formula	space group	case	theory	remark	result
H-modified Cu(111) (9.1 H nm⁻² added to the bare surface)	-	recoil ejection of CuH from the surface, whole CuH group kicked away from the surface along its normal, ligands shared with neighbours included, 9 Cu-Cu, 1 Cu-H and 2 H-Cu surface bonds, Cu 0.93 Å below the topmost atom, 0.66 nm² slab cell at 0 K	r²SCAN	this method missed its lab check on differences between elements' cohesive energies	frozen-atom removal energy (to take neutral CuH far away with every atom frozen) 5.01 eV
hexagonal germanium dioxide	-	P atom occupying an O lattice site ($\mathrm{P_{O}}$)	DD-RSH-CAM	not converged with the cell's size; an unsure finite-size correction; the carriers may be the host's own; a charge may not be stable; the host's gap may be too wide; this method missed its lab check	transition level above valence band (+7/+6) 2.64 eV; transition level below conduction band (+7/+6) 5.73 eV
gas-phase dissociative electron attachment e⁻ + Hf(OMe)4(PMe3) → Hf(OMe)4⁻ + PMe3	-	-	ωB97M-V//ωB97X-D3(BJ)	not checked against measurements	thermochemical threshold energy at 0 K 1.26 eV
wurtzite-type Al$_{0.67}$Sc$_{0.33}$N(0001) capacitor with Ti-terminated TiN(111) electrodes at zero bias	-	8 cation planes thick, ordered alloy with zigzag chains of the rarer cation, rock-salt TiN strained to fit the film, abrupt single-domain model, with Sc in place of all the outermost cations at its top interface, polarized away from the top interface	TASK on r2SCAN+rVV10 geometries	not checked against measurements; the electrode is strained by up to 5.6%; carriers spilled into the film in r2SCAN+rVV10, so barriers and fields reflect a pinned band edge, not the interface	shift of the top interface's electron barrier from the stoichiometric interface's -1.62 eV
Ta(110) with 0.8 Cl per nm² on its terrace	-	etch step *TaOCl + *Cl → TaOCl2(g) (the Ta is an adatom, and takes Cl from the terrace), 1.23 nm² cell	transition-state theory on RPBE//r2SCAN+rVV10	not checked against measurements; a higher saddle may lie on the way; the products lie above the transition state	log10 of the rate constant of crossing the barrier in s⁻¹ (25 °C) -4.3; log10 of the rate constant of crossing the barrier in s⁻¹ (250 °C) 2.9; log10 of the rate constant of crossing the barrier in s⁻¹ (600 °C) 6.8
hydroxylated m-HfO$_2$($\bar{1}$11) with 2.3 terminal OH, 2.3 bridging OH and 2.3 H$_2$O per nm²	-	C atom (bonded to H, O and 2 C) of intact adsorbed iPrOH, coverage 0.76 × 10¹⁴ cm⁻²	HSE06 ΔSCF on r2SCAN+rVV10 geometries	not checked against measurements	core-level C 1s binding-energy shift (relative to C bonded to H, O and 2 C in gaseous iPrOH) -0.33 eV
bare AlN(10-10)	-	reaction SiH3(NiPr2) → SiH3* + NiPr2* (dissociative adsorption), 0.93 nm² cell	rev-vdW-DF2//r2SCAN+rVV10	r2SCAN+rVV10 missed its lab check on barriers; a barrierless path may exist; a lower path may exist	activation barrier (from the adsorbed state) 0.47 eV; transition-state energy (relative to the separated reactants) -0.96 eV; reverse barrier 1.04 eV; overall barrier (largest rise from any state to a later one) 0.47 eV
4H-SiC	P63mc	vanadium (V, which isn't a vacancy) on Si's site next to interstitial H, 4H polytype, charge +2, on the Si site with 4 C at 1.88 to 1.89 Å, atom: V with 4 C at 1.89 to 2.06 Å, 1 H at 1.93 Å and 3 Si at 2.52 Å, part of the defect	HSE06 ΔSCF on r2SCAN geometries	such values missed their lab check, which had only other elements	core-level V 2p binding-energy shift (relative to vanadium (V, which isn't a vacancy) on Si's site at charge +1) 0.40 eV
clean (100) facet of the cubic polymorph of TaN (distorted structure)	-	Si atom (bonded to H and 3 C) of intact adsorbed SiHMe3, coverage 0.65 × 10¹⁴ cm⁻²	RPBE ΔSCF on r2SCAN+rVV10 geometries	its lab check passed, but had no case like this; the thin slab distorts; the surface is metastable, as it has a lower form; the slab is probably too thin, so it may be 0.4 eV off; at best metastable, as a reacted form is lower; the hole is probably overscreened in this small cell	core-level Si 2p3/2 binding energy (from the Fermi level, calibrated to one measured line) 101.72 eV
clean Si$_{0.5}$Ge$_{0.5}$(100) p(2x2) slab with tilted dimers	-	one impact of a neutral 35 eV Ar atom, incident along the normal, aimed at a point 0.1 Å from the highest Si atom, on a line that passes 0.10 Å from Si 0.9 Å below the top and 1.97 Å from Ge 3.1 Å below the top, slab at 0 K	r2SCAN molecular dynamics	the slab is thin for this impact; one trajectory, not a mean	greatest depth of the Ar (below the host's highest atom, negative above it) 0.10 Å
a-InGaZnO (In:Ga:Zn = 1:4:1)	-	Ga atom (bonded to 4 O; 3.81 Å from the defect) at an O vacancy with one H 3.1 Å away (charge -1; as H on metal; the missing O was bonded to 3 Ga; the metals nearest to the vacant site are Ga at 1.6 Å, Ga at 2.3 Å, Ga at 2.6 Å, Ga at 3.0 Å and Zn at 3.2 Å)	r²SCAN	such values missed their lab check; a learned potential made the glass; it may ionize in a larger cell; metals trap two of the electrons, and in HSE06 such forms are almost never as stable as charge +1; includes a lasting rearrangement of the glass	quadrupole coupling C_Q of ⁷¹Ga 36.0 MHz; field-gradient asymmetry η 0.27
diamond-cubic Ge	Fd-3m	In on Ge's site next to a vacancy of Ge, net spin 1 μB at charge -2 and 0 μB at charge -3	HSE	it has rearranged away from the named sites; depends on the cell's size	transition level above valence band (-2/-3) 0.59 eV; transition level below conduction band (-2/-3) 0.20 eV